r2SCAN+rVV10 predicts that hexagonal ordered Cs0.5Rb0.5YS2 (P-6m2, no. 187) has an ab-plane hole mass of 0.84 m0 and a c-axis hole effective mass of 20 m0. DFT-r2SCAN gives orthorhombic europium germanide (EuGe) (Cmcm, no. 63) a shortest Ge–Ge bond length of 2.60 angstrom and a Eu–Ge nearest-neighbor distance of 3.16 angstrom.